Computed values

We ran HSE06+D3(BJ) on zirconium molybdenum sulfide (ZrMoS4) [Pm] ((001) biaxial strain, ε = +1.5%) and found that its V/N is 18.9 Å³ per atom.